Calculated properties

crystal; symmetry; case; functional; remark; result
Cd₂Se₃TeZn₂; C2, #5; Cu_Zn; r2SCAN+rVV10, against HSE06's band edges; -; "EA − EV 0.89 eV; distance of the deepest charge transition level from the closer band edge 0.89 eV; defect emission peak energy 0.70 eV; classical capture barrier 0.65 eV"
BrKO₂S; Pmmn, #59; B_S; r2SCAN+rVV10, against HSE06's band edges; -; "EA − EV 0.77 eV; distance of the deepest charge transition level from the closer band edge 0.77 eV; defect emission peak energy 0.61 eV; classical capture barrier 0.07 eV"
SeTeZn₂; R3m, #160; P_Se; a hydrogen-like model (on r2SCAN+rVV10's band mass); a hydrogen-like estimate; "EA − EV 0.06 eV; distance of the deepest charge transition level from the closer band edge 0.06 eV"
Ge₄S₃Se; P-1, #2; P_S; a hydrogen-like model (on r2SCAN+rVV10's band mass); a hydrogen-like estimate; "EA − EV 0.04 eV; distance of the deepest charge transition level from the closer band edge 0.04 eV"
AsBiTe₃; P2₁/m, #11; Co_As; r2SCAN+rVV10, against HSE06's band edges; -; "EA − EV 0.57 eV; distance of the deepest charge transition level from the closer band edge 0.30 eV"
rock-salt zinc oxide; Fm-3m, #225; Oᵢ; r2SCAN, against HSE06's band edges; -; "EA − EV 2.64 eV; distance of the deepest charge transition level from the closer band edge 0.10 eV"
Al₁₇N₃O₂₁; P1, #1; Cd_Al; r2SCAN, against HSE06's band edges; -; "EA − EV 1.67 eV; distance of the deepest charge transition level from the closer band edge 1.67 eV; defect emission peak energy 3.01 eV; classical capture barrier 1.89 eV"
GeO₅Sn₃; P2₁, #4; Bi_Ge; r2SCAN, against HSE06's band edges; -; "EA − EV 0.23 eV; distance of the deepest charge transition level from the closer band edge 0.23 eV"
AgBS2; I-42d; Mg on B's site; a hydrogen-like model (on r2SCAN's band mass); a hydrogen-like estimate; "EA − EV 0.13 eV; distance of the deepest charge transition level from the closer band edge 0.13 eV"
Cu₂S₂Se₂SnZn; Fmm2, #42; Oᵢ; r2SCAN, against HSE06's band edges; -; "EA − EV 0.50 eV; distance of the deepest charge transition level from the closer band edge 0.34 eV"
Cu2ZnSiTe2Se2; C2; Bi on Si's site; r2SCAN, against HSE06's band edges; -; "EA − EV 0.79 eV; distance of the deepest charge transition level from the closer band edge 0.56 eV"
Sc2GeTe4; C2/m; K on Ge's site; a hydrogen-like model (on r2SCAN+rVV10's band mass); a hydrogen-like estimate; "EA − EV 0.00 eV; distance of the deepest charge transition level from the closer band edge 0.00 eV"
pyrophyllite dehydroxylate (Al₂O₁₁Si₄); -; Sb_Si; r2SCAN+rVV10, against HSE06's band edges; -; "EA − EV 3.34 eV; distance of the deepest charge transition level from the closer band edge 2.78 eV"
AgMg₂AlTe₄ (silver magnesium aluminum telluride); I-42m, #121; As_Te; r2SCAN+rVV10, against HSE06's band edges; -; "EA − EV 0.89 eV; distance of the deepest charge transition level from the closer band edge 0.89 eV"
BaLa2O4; Fd-3m; Sr on La's site; r2SCAN, against HSE06's band edges; -; "EA − EV 0.82 eV; distance of the deepest charge transition level from the closer band edge 0.82 eV"
monoclinic GeP; C2/m; interstitial C; r2SCAN+rVV10, against HSE06's band edges; -; "EA − EV 0.47 eV; distance of the deepest charge transition level from the closer band edge 0.47 eV"